Simulation summary

[AM05] GeTiO4 (Pmmm): computed E_g = 1.3 eV
[HISS] CsPbAs (R3m), (010) surface, 15.3 Å film: computed E_g = 0.9 eV
[r2SCAN50] triclinic AsH2K2P (P1): computed E_g = 4.6 eV
[HSE06] Sr3Cu2AgZn3 (P-62c): computed E_g = 0.0 eV